Computed values

According to r2SCAN+rVV10, the band of the symmetric Ga-C stretch of CH3 bonded to Ga (mixed with the Ga-O stretch of O bonded to Ga and Si; motion of the slab's own bonds; 2 modes per cell) at the reacting site after the step O-H* + GaMe3 → O-GaMe2* + CH4 on α-cristobalite SiO₂(101) slab bearing 4.9 single silanols (≡Si-OH) per square nanometer of surface (in-plane cell area of 1.6 nm²) (remark: the product may have lower forms) has a mean length of the bonds involved in the stretch of 1.946 Å and a Cartesian harmonic force constant k coupling the two atoms along their bond of 12.8 eV/Å².